Simulation summary

Ba2SBr2 (R-3m), at the lattice parameters of Pb2SBr2 / rev-vdW-DF2 / GH 13.56 GPa / Young's modulus (Voigt–Reuss–Hill average) 37.29 GPa / single-crystal elastic constant C11 69.03 GPa / single-crystal elastic constant C12 33.98 GPa / single-crystal elastic constant C13 43.62 GPa
WSb2 (Pnnm) / r2SCAN / electronic density of states near the Fermi level (within about 0.2 eV) 0.739 states/eV per atom